DFT results

Formula & Symmetry & Theory & Result \\
\hline
C$_{16}$H$_{12}$O$_{5}$ & P-1, no. 2 & r2SCAN+rVV10 shifted to the HSE06 gap & static refractive index n(0) 1.95; ion-clamped dielectric constant 3.80; index of refraction at 589 nm 2.11; birefringence in the long-wavelength limit 0.612; double refraction for 589 nm light 0.826; direct absorption edge (α = 1 μm⁻¹) 2.66 eV \\
Sr$_{4}$AgIn$_{12}$ & Im-3m, no. 229 & r²SCAN & real dielectric function ε$_{1}$(633 nm) -19; imaginary part of the dielectric function at 633 nm 16 \\
FrAgPuSe$_{3}$ & Cmcm, no. 63 & r2SCAN+rVV10 & average QTAIM charge of Fr 0.81 e; average QTAIM charge of Ag 0.19 e; average QTAIM charge of Pu 1.80 e; average QTAIM charge of Se -0.93 e \\
SrPd2Bi2 & P4/nmm & r2SCAN+rVV10 & mean Sr Bader volume 20.6 Å3; mean Pd Bader volume 23.8 Å3; mean Bi Bader volume 28.8 Å3 \\
Ba$_{2}$Ir$_{2}$Sn$_{2}$B & C2/m, no. 12 & r²SCAN & modulus of elasticity in shear 23.0 GPa; elastic modulus (E) 59.1 GPa; ν 0.29; theoretical density 8.21 g/cm3; bulk modulus (K) 40.5 GPa; A^U 1.7 \\
AgV$_{2}$S$_{4}$ & C2/m, no. 12 & r²SCAN & total magnetic moment per atom 0.43 μB/atom \\
Ba$_{6}$SbI$_{5}$ & C2/m, no. 12 & r2SCAN+rVV10 & volume 42.2 Å3/atom \\
Yb$_{2}$CoH$_{5}$ & I4mm, no. 107 & HSE & calculated bandgap 0.73 eV \\